crystal, space group, system, theory, interatomic distance of the most elongated Ga-S neighbor pair at 0% strain in tension [angstrom], interatomic distance of the most elongated Ga-S neighbor pair at 1% strain in tension [angstrom], interatomic distance of the most elongated Ga-S neighbor pair at 2.5% strain in tension [angstrom], interatomic distance of the most elongated Ga-S neighbor pair at 5% strain in tension [angstrom], interatomic distance of the most elongated Ga-S neighbor pair at 7.5% strain in tension [angstrom], interatomic distance of the most elongated Ga-S neighbor pair at 10% strain in tension [angstrom]
GaAs, "F-43m, #216", "ordered alloy with S substituting for 1 of 8 As atoms, neutral Ga8As7S cell of symmetry F-43m, in tension along [111], other stresses relaxed", DFT-r2SCAN, 2.472, 2.489, 2.517, 2.592, 2.694, 2.848